First-principles data

We ran r2SCAN+rVV10 on cesium yttrium selenide (CsYSe₄) in P4/nbm, No. 125 and found that its root-mean-square displacement of Cs along one axis at 0 K is 0.049 Å, its root-mean-square displacement of Y along one axis at 0 K is 0.041 Å and its root-mean-square displacement of Se along one axis at 0 K is 0.045 Å.
When hafnium zirconium palladium antimonide (HfZr₂Pd₄Sb₄) in I4̄2m, No. 121 is calculated with DFT-r2SCAN, the root-mean-square displacement of Hf along one axis at 0 K is 0.030 Å, the root-mean-square displacement of Zr along one axis at 0 K is 0.035 Å, the root-mean-square displacement of Pd along one axis at 0 K is 0.036 Å and the root-mean-square displacement of Sb along one axis at 0 K is 0.035 Å.
We ran DFT-r2SCAN on N₃PSi in Cc, No. 9 and found that its root-mean-square displacement of Si along one axis at 0 K is 0.039 Å, its root-mean-square displacement of P along one axis at 0 K is 0.037 Å and its root-mean-square displacement of N along one axis at 0 K is 0.051 Å.
We ran r2SCAN+U on aluminum chromium oxide (AlCrO₃) in R3̄, No. 148 and found that its root-mean-square displacement of Al along one axis at 0 K is 0.041 Å, its root-mean-square displacement of Cr along one axis at 0 K is 0.034 Å and its root-mean-square displacement of O along one axis at 0 K is 0.048 Å.
We ran DFT-r2SCAN on BaBiO(AsO4) in P-1 and found that its root-mean-square displacement of Ba along one axis at 0 K is 0.039 Å, its root-mean-square displacement of Bi along one axis at 0 K is 0.033 Å, its root-mean-square displacement of As along one axis at 0 K is 0.038 Å and its root-mean-square displacement of O along one axis at 0 K is 0.064 Å.
We ran DFT-r2SCAN on the Rh-Co-Sn compound Rh₂CoSn in I4/mmm, No. 139 and found that its root-mean-square displacement of Rh along one axis at 0 K is 0.036 Å, its root-mean-square displacement of Co along one axis at 0 K is 0.042 Å and its root-mean-square displacement of Sn along one axis at 0 K is 0.033 Å.
We ran DFT-r2SCAN on olivine-type GeNaO₄Tm and found that its root-mean-square displacement of Na along one axis at 0 K is 0.063 Å, its root-mean-square displacement of Tm along one axis at 0 K is 0.030 Å, its root-mean-square displacement of Ge along one axis at 0 K is 0.035 Å and its root-mean-square displacement of O along one axis at 0 K is 0.057 Å.
We ran DFT-r2SCAN on zirconium iron nitride (Zr₄Fe₂N) in Fd3̄m, No. 227 and found that its root-mean-square displacement of Zr along one axis at 0 K is 0.036 Å, its root-mean-square displacement of Fe along one axis at 0 K is 0.047 Å and its root-mean-square displacement of N along one axis at 0 K is 0.053 Å.
When BaZn(SO4)2 in P-3 is calculated with DFT-r2SCAN, the root-mean-square displacement of Ba along one axis at 0 K is 0.039 Å, the root-mean-square displacement of Zn along one axis at 0 K is 0.044 Å, the root-mean-square displacement of S along one axis at 0 K is 0.042 Å and the root-mean-square displacement of O along one axis at 0 K is 0.063 Å.
We ran r2SCAN+rVV10 on thallium lead hafnium sulfide (Tl₂PbHfS₄) in C2/c, No. 15 and found that its root-mean-square displacement of Tl along one axis at 0 K is 0.045 Å, its root-mean-square displacement of Pb along one axis at 0 K is 0.040 Å, its root-mean-square displacement of Hf along one axis at 0 K is 0.035 Å and its root-mean-square displacement of S along one axis at 0 K is 0.054 Å.
When CaAgAsO4 in Cmcm is calculated with DFT-r2SCAN, the root-mean-square displacement of Ag along one axis at 0 K is 0.050 Å, the root-mean-square displacement of Ca along one axis at 0 K is 0.049 Å, the root-mean-square displacement of As along one axis at 0 K is 0.036 Å and the root-mean-square displacement of O along one axis at 0 K is 0.062 Å.
When AlO₆SbSn in P3̄1c, No. 163 is calculated with DFT-r2SCAN, the root-mean-square displacement of Al along one axis at 0 K is 0.042 Å, the root-mean-square displacement of Sn along one axis at 0 K is 0.029 Å, the root-mean-square displacement of Sb along one axis at 0 K is 0.027 Å and the root-mean-square displacement of O along one axis at 0 K is 0.050 Å.